Simulation summary

N on O's site in amorphous In-Ga-Zn oxide (In:Ga:Zn = 1:1:4), at an O site originally bonded to Ga at 1.82 Å, Zn at 1.89 Å, Zn at 1.92 Å by HISS (remark: a learned potential made the glass; not checked against measurements, and a related check on crystals missed; one site in one model) → O-vacancy filling reaction energy vs. ½N₂ (q_empty = 0, q_filled = -1, E_F at CBM, favorable below zero) 0.16 eV, O-vacancy filling reaction energy vs. ½N₂ (q_empty = +2, q_filled = -1, E_F at CBM, favorable below zero) -1.28 eV
gas-phase GaH(OH)₂ fragmenting into Ga(OH)₂ and atomic hydrogen by B2GP-PLYP-D3(BJ)//ωB97X-D3(BJ) (remark: not checked against measurements) → bond dissociation energy D_0 3.32 eV
electron ionization of gaseous Bi(SiH₃)₂ with neutral loss of Bi(SiH₃) to leave SiH₃⁺ and 2 free electrons by PBE0-D3(BJ)//ωB97X-D3(BJ) (remark: not checked against measurements) → 0 K thermochemical threshold energy 10.23 eV
m-hafnium(IV) oxide, interstitial iridium atom (Irᵢ), spin state with total moment 1 μB for defect charge 0 and 0 μB for defect charge -1, metastable form of the defect at charge -1 by HISS (remark: one charge is never the lowest (negative U); the host also self-traps holes; such values missed their lab check) → emission FWHM at 0 K for hole capture in charge state -1 0.51 eV
cadmium(II) telluride [F-43m, No. 216], (110) APB, laterally shifted from the ideal geometry, p = 10×10²⁰ cm⁻³ by r²SCAN → expansion normal to the fault plane 0.058 Å
SiMe3(NMe2) adsorbed on α-quartz SiO2(0001) with 9.7 geminal silanols per nm², adsorbed as the whole molecule, 0.70 per square nanometre by CCSD(T)-corrected RPA+rSE//r2SCAN+rVV10 (remark: not checked against measurements) → adsorption energy (negative if bound) -0.66 eV
one Pb atom on a free-standing 1H-WS₂ sheet with a WS3 vacancy complex cut from the top side, three S neighbours of the missing W being absent by HSE06+rVV10 on r2SCAN+rVV10 geometries (remark: not checked against measurements; leaving the opening costs more) → activation energy for passing through the sheet from above, starting from the landing site 1.56 eV, through-layer migration barrier for an atom landing on the lower face, relative to its landing site 1.72 eV
MoCl₄(OH) → MoCl₄ + OH (gas phase) by r2SCAN-D4//ωB97X-D3(BJ) (remark: not checked against measurements) → bond dissociation energy D_0 2.65 eV
V_O near the interface of an amorphous Al₂O₃ layer on bixbyite In₂O₃(001), 5.1 Å into the amorphous Al2O3 from interface 2, total charge 0, reaction: the O vacancy + H2 → 2 H on its cations by r²SCAN (remark: one path at one site in one model; only H's modes are counted, with one too many at the saddle; not checked against measurements) → ΔZPE of the forward barrier for H -0.150 eV, ZPE correction to the forward barrier (D) -0.106 eV, ZPVE correction to the reverse reaction barrier with H -0.188 eV, ZPE correction to the reverse activation energy (D) -0.133 eV, ΔZPE of reaction for H 0.038 eV, ZPE correction to the reaction energy (D) 0.027 eV
fluorinated bixbyite Y2O3(111), with 3.1 bridging F per nm² by r2SCAN+rVV10 (remark: a thin slab's edges, which may be those of its other face) → valence band maximum relative to vacuum -6.03 eV, energy of the bottom of the conduction band, with the vacuum level as zero -1.80 eV
β-Si₃N₄(0001) with mixed NH₂ (6.0 per nm²) and NH (6.0 per nm²) termination, reaction Hf-N-H* + WF6 → Hf-N-WF5* + HF (next cycle's ligand exchange; following N-H* + HfCl4 → N-HfCl3* + HCl and then N-HfCl3* + NH3 → N-HfCl2(NH2)* + HCl and then N-HfCl2(NH2)* + NH3 → N-HfCl(NH2)2* + HCl and then N-HfCl(NH2)2* + NH3 → N-Hf(NH2)3* + HCl; the grafted Hf is bonded to one N and two NH2 of the surface), 1.50 nm² supercell by RPBE//r2SCAN+rVV10 (remark: r2SCAN+rVV10 missed its lab check on barriers; other bonds change too) → reaction barrier starting from an intermediate, E_act 0.66 eV, ΔE‡ measured from the infinitely separated reactants -0.07 eV, reverse barrier height with respect to an intermediate 1.01 eV
Al(N(CH₃)₂)2* + Ti(CH₃)Cl₃* → Al(N(CH₃)₂)2Cl* + Ti(CH₃)Cl₂* on the Al-terminated γ-TiAl(110) surface by harmonic transition-state theory on optB88-vdW//rev-vdW-DF2 (remark: the same calculation in rev-vdW-DF2 missed its lab check on barriers; close to its periodic image, so may depend on the cell's size; a lower minimum lies just before the saddle) → log10 of the forward rate constant in s⁻¹ at 200 °C, per site at unit coverages 7.6, log10 of the forward rate constant in s⁻¹ at 300 °C, per site at unit coverages 8.5, log10 of the forward rate constant in s⁻¹ at 400 °C, per site at unit coverages 9.2